First-principles data

With r2SCAN meta-GGA, we obtain for LaRhPdSnSb in P4/nmm, tetragonal a wavelength (dip in reflectance) of 390 nm and a reflectance (dip in reflectance) of 33 %.

Calculations on Hf2ZrInN in P4/mmm with r2SCAN meta-GGA yield a wavelength (dip in reflectance) of 640 nm and a reflectance (dip in reflectance) of 41 %.